Within RPBE ΔSCF on r²SCAN+rVV10 geometries, a surface Ta atom (bonded to 5 N, and to O of the adsorbate; 0.6 Å below the adsorbate-free surface's top heavy atom; one of 4 alike) beside intact adsorbed dicobalt hexacarbonyl tert-butylacetylene on distorted form of the adsorbate-free c-TaN(100) surface (coverage 0.65 per nm²) (remark: its lab check passed, but had no case like this; the thin slab distorts; the surface is metastable, as it has a lower form; a lower magnetic state wasn't used; partly dissociated, with a bond stretched by over 18%; the slab is probably too thin, so it may be 0.4 eV off) is found to have a Ta 4f7/2 CLS relative to the substrate component of 0.00 eV.
A Ta atom (in C6H19N3OTa; bonded to 3 N and O, and to 2 O of the surface) of the adsorbed product of the step O-Ta(NMe2)4* + H2O → O-Ta(NMe2)3(OH)* + HNMe2 (earlier: Ta(NMe2)5 binds at O-H and loses NMe2 as HNMe2) on amorphous Ta2O5 with 4.7 OH per nm² (coverage 0.79 per nm²) was studied in HSE06 ΔSCF on r²SCAN+rVV10 geometries (remark: its lab check passed, but had no case like this; one small patch, and a learned potential made the glass; the surface is metastable, as it has a lower form; the product may have lower forms; less sure for a transition metal in a compound), where its Ta 4f7/2 CLS relative to the substrate component equals -1.37 eV.